Computed values

When a surface Zr atom (bonded to 6 O, and to N of the adsorbate; 1.7 Å below the adsorbate-free surface's top heavy atom) beside the adsorbed product of the step OH* + aniline → NHPh* + H2O on hydroxylated monoclinic ZrO2(-111) surface (4.5 bridging OH/nm²) (coverage = 0.75/nm2) is calculated with r2SCAN ΔSCF on r2SCAN+rVV10 geometries (remark: its lab check passed, but had no case like this; its calibration, in a metal, may not carry over; the product may have lower forms; less sure for a transition metal in a compound), the Zr 3d5/2 binding energy (referenced to the vacuum level of the adsorbate-free surface, calibrated to one measured line) is 185.77 eV.